Simulation summary

At the PBE level, orthorhombic hafnium silicate (Fmmm) (remark: doubtful) shows a hole mass (harmonic mean over directions) of 1.791 m_e.